## baddeleyite-type HfO₂, N_O-Hᵢ complex, 0 charge state, on the oxygen site with 3 hafnium neighbors between 2.04 and 2.14 Å
DFT-r2SCAN results
remark: such values missed their lab check
O 1s binding energy shift relative to defect-free bulk in the initial-state approximation (single atom 2.4 Å from the defect centre): -0.02 eV
initial-state O 1s core-level binding-energy shift relative to the perfect crystal (single atom 2.6 Å from the defect center, lower value of the 2 inequivalent sites at that distance): -0.11 eV
O 1s BE shift vs. defect-free bulk in the initial-state approximation (single atom 2.6 Å from the defect centre, higher-valued of 2 environments at this distance): 0.00 eV
initial-state chemical shift of the O 1s binding energy with respect to the defect-free host, averaged over 2 atoms located 2.7 Å from the center of the defect: -0.07 eV
O 1s binding energy shift relative to defect-free bulk in the initial-state approximation (single atom 2.9 Å from the defect centre): -0.01 eV
O 1s binding energy shift relative to defect-free bulk in the initial-state approximation (single atom 3.0 Å from the defect centre): 0.02 eV

## quartz (SiO₂) in P3₂21, Hᵢ, charge state +1
DFT-r2SCAN results
remark: such values missed their lab check
initial-state O 1s core-level binding-energy shift relative to the perfect crystal (single atom 3.2 Å from the defect center, lower value of the 2 inequivalent sites at that distance): 1.21 eV
O 1s BE shift vs. defect-free bulk in the initial-state approximation (single atom 3.2 Å from the defect centre, higher-valued of 2 environments at this distance): 1.27 eV
O 1s binding energy shift relative to defect-free bulk in the initial-state approximation (single atom 3.4 Å from the defect centre): 0.79 eV
initial-state chemical shift of the O 1s binding energy with respect to the defect-free host, averaged over 2 atoms located 3.5 Å from the center of the defect: 1.31 eV